DFT results

## Lu₂ZrO₅ (space group Cmcm), (0 1 0) slab, thickness t = 10.9 Å
r2SCAN results
E_vac − E_CBM: 3.09 eV

## Sr₂CaMoN₄ (space group Pmn2₁), neutral vacant Sr site (Vac_Sr), supercell size: 32 atoms
HSE06 results
computed largest spacing between adjacent energy levels near the Fermi level: 2.095 eV
computed HOMO-LUMO energy gap ΔE_HL: 0.267 eV
total spin moment m_s of the cell: 2 μ_B
highest spin moment of any atom: 0.448 μ_B

## CsAgBiCl₆ (space group C2)
r²SCAN+rVV10 results
remark: doubtful: the average over energy may be far from the value at the Fermi level itself, and can even change the other way
density of states within about 0.2 eV of the Fermi energy: 0.601 states/eV per atom

## BaH₂TeO₂F₄ (space group Pmn2₁), (1 0 0) slab, thickness t = 8.2 Å
PBEsol+D3(BJ) results
IP: 6.97 eV

## Ni₆GaAl₅ (space group Cmmm), (0 1 0) slab, thickness t = 6.1 Å
LDA results
work function: 4.78 eV

## Mg₂Zn₂S₃Se (space group R3m), Zn-site In (In_Zn) (next to 4 S), 1 out of 8
HSE06 results
remark: doubtful
computed largest spacing between adjacent energy levels near the Fermi level: 2.005 eV
total spin moment m_s of the cell: 0.500 μ_B
highest spin moment of any atom: 0.147 μ_B

## BiSb2GaTe6 (space group Cm), sheet, 2 layers
HSE06+D3 results
computed band gap E_g: 0.81 eV

## Nb₂CSb (space group R-3m)
HSEsol results
density of states within about 0.4 eV of the Fermi energy: 0.500 states/eV per atom

## Ni5Cu4 (space group I4/mmm), (001) surface, 5.2 Å film
HSE06 results
remark: doubtful: the cells may be in different spin or electronic states, so their differences needn't come from the stated change
net magnetic moment μ: 0.52 μ_B/atom

## Ca₂ZnGa₆ (space group C2/m), neutral Ga interstitial (Gaᵢ), relative to the pure elements, supercell of 36 atoms
PET-MAD-S 1.6 (machine-learned potential) results
energy of formation: 0.69 eV

## CsHgFCl2 (space group P21/m), S substituting for F, 1 in 6
PBEsol results
total spin moment m_s of the cell: 1 μ_B
highest spin moment of any atom: 0.476 μ_B

## La₂ScPt₂ (space group P4/mbm), Pt-site Zn (Zn_Pt), 1 out of 12
HSE06 results
substitution energy: 2.16 eV

## LaLu₃Te₂SeS (space group Pm)
PBEsol results
volume per atom: 24.6 Å^3/atom

## W4Ir5Zn (space group P4/mmm)
PBEsol results
density of states within about 0.2 eV of the Fermi energy: 0.434 states/eV per atom
modulus of rigidity (Hill average): 174.7 GPa
VRH Young's modulus: 443.9 GPa
elastic stiffness constant C11: 650.2 GPa
elastic stiffness constant C12: 109.6 GPa
elastic stiffness constant C13: 230.0 GPa

## Ta₁₀Ga₆C (space group P-31m)
r²SCAN+D3(BJ) results
density of states within about 0.4 eV of the Fermi energy: 0.422 states/eV per atom

## KPbBi (space group P6₃mc)
r2SCAN results
lattice parameter a: 4.688 Å
c-axis lattice parameter: 12.65 Å
density ρ: 6.282 g/cm3
average nearest-neighbour interatomic distance: 3.244 Å
shortest interatomic distance: 3.086 Å